Simulation summary

With r2SCAN+D3(BJ), we obtain for tetragonal CuMgLi₂F₆ (P4/mmm, No. 123) a V/N of 11.6 Å³ per atom.